{"formula": "Tb2AgZn", "sg": "P4/mmm, No. 123", "xc": "r²SCAN+rVV10", "remark": "4f moments left out", "net spin moment [μ_B/atom]": 0.00}
{"formula": "BaMn2O4", "sg": "Pbcm, No. 57", "xc": "r²SCAN+rVV10", "maximum local magnetic moment [μB]": 3.10, "saturation magnetic polarisation Js [T]": 0.00, "energy change from FM to the most stable non-FM ordering [meV per magnetic atom]": -98}
{"formula": "Mo15Se19", "sg": "R-3c, No. 167", "xc": "DFT (r2SCAN)", "bulk modulus K [GPa]": 35}
{"formula": "CdInSbTe", "sg": "R3m, No. 160", "xc": "the study of doping limits (r²SCAN+rVV10, against HSE06's band edges)", "n-type doping limit (E_CBM − EF) [eV]": -0.26}
{"formula": "Mo4N3", "sg": "Imm2, No. 44", "xc": "DFT (r2SCAN)", "volume [Å³ per atom]": 10.9}
{"formula": "Zr2CoP", "sg": "P21/m, No. 11", "case": "(10-1) surface", "xc": "DFT (r2SCAN)", "vacuum work function [eV]": 3.16}
{"formula": "magnesium thioaluminate (MgAl2S4)", "sg": "R-3m, No. 166", "xc": "DFT (r2SCAN)", "ρ [g/cm³]": 2.32, "ΔE vs. competing phases [meV atom⁻¹]": 29, "cohesive energy (E_coh) [eV per atom]": 4.33}
{"formula": "CdZn2Se3", "sg": "Cc, No. 9", "case": "(010) surface", "xc": "RPBE", "remark": "relaxed again to a volume 9% larger than its try's", "hydrogen adsorption energy calculated with the RPBE functional [eV]": 1.43}
{"formula": "Y3Cu3Sb4", "sg": "I-43d, No. 220", "xc": "a fit to the RPA's screening (on r²SCAN's bands)", "reciprocal screening length [Å⁻¹]": 1.31}
{"formula": "LaPd2Pt3", "sg": "P6/mmm, No. 191", "case": "interstitial N", "xc": "DFT (r2SCAN)", "binding energy (BE) of one additional N atom [eV]": -1.72, "volume change on inserting one N atom [Å³]": 5.9, "change in total cell magnetisation on addition of one nitrogen atom [μB]": 0.00}
{"formula": "Y6GaTe2S3", "sg": "C2/m, No. 12", "xc": "r²SCAN+rVV10", "net spin moment [μ_B/atom]": 0.00}
{"formula": "ZnInGaO4", "sg": "R3m", "xc": "hybrid DFT (HSE06)", "volume [Å³ per atom]": 11.7}
{"formula": "BaCaTi2O6", "sg": "Fm-3m, No. 225", "xc": "DFT (r2SCAN)", "E_form [eV per atom]": -3.37}
{"formula": "Pd4Cu3Si", "sg": "I4/mmm, No. 139", "xc": "DFT (r2SCAN)", "volume [Å³ per atom]": 13.2}
{"formula": "Ti2TaPt5", "sg": "Ibam, No. 72", "case": "(010) surface", "xc": "DFT (r2SCAN)", "surface energy per unit area [J/m²]": 2.20}
{"formula": "Th3Pd2Ge4", "sg": "C2/m, No. 12", "xc": "DFT (r2SCAN)", "ρ [g/cm³]": 10.06, "ΔE vs. competing phases [meV atom⁻¹]": -26, "cohesive energy (E_coh) [eV per atom]": 5.53, "DOS(EF) [per eV per atom]": 0.38}
{"formula": "WCo", "sg": "P63/mmc, No. 194", "case": "(10-10) surface", "xc": "RPBE", "remark": "on (10−10), next to Co and W", "ΔE‡(N2* dissociation, RPBE) [eV]": 0.58, "RPBE dissociative adsorption energy of N2 (adjacent fragments) [eV]": -1.15, "RPBE energy of the N2 dissociation transition state relative to the gas-phase molecule and clean surface [eV]": -0.213}
{"formula": "stannite Cu2ZnSiTe4", "sg": "I-42m, No. 121", "xc": "r²SCAN+rVV10", "volume [Å³ per atom]": 26.2}
{"formula": "MnV15Si8O56", "sg": "R3, No. 146", "xc": "DFT (r2SCAN)", "volume [Å³ per atom]": 13.4}
{"formula": "Ti3Nb2C4", "sg": "C2/m, No. 12", "case": "(010) surface", "xc": "DFT (r2SCAN)", "surface energy per unit area [J/m²]": 1.92}
{"formula": "ordered Hf0.5Zr0.5O2", "sg": "P-1, No. 2", "case": "Ta incorporated on the Hf sublattice", "xc": "the study of a defect in HSE06 (with r²SCAN's lattice and size correction)", "HSE06 donor charge transition level below the conduction band minimum [eV]": 0.92, "EA − E_VBM of the defect (HSE06) [eV]": 5.01, "deepest defect transition level measured from the nearer of the VBM and CBM (HSE06) [eV]": 0.92}
{"formula": "TiSnO4", "sg": "Cmmm", "case": "no spin", "xc": "r²SCAN+U+rVV10", "volume [Å³ per atom]": 11.2}
{"formula": "Mg2AuGa", "sg": "Fm-3m, No. 225", "xc": "DFT (r2SCAN)", "ρ [g/cm³]": 7.32, "cohesive energy (E_coh) [eV per atom]": 2.78, "DOS(EF) [per eV per atom]": 0.31}
{"formula": "Sc3IrO6", "sg": "R-3, No. 148", "case": "Mg incorporated on the Sc sublattice", "xc": "the study of a defect (r²SCAN, against HSE06's band edges, with one trapped carrier's self-interaction removed)", "formation energy of the defect with the Fermi level at mid-gap, under growth conditions that favour it [eV]": -1.00, "formation energy of the defect on its preferred site (Fermi level at midgap, most favourable chemical potentials) [eV]": -1.00}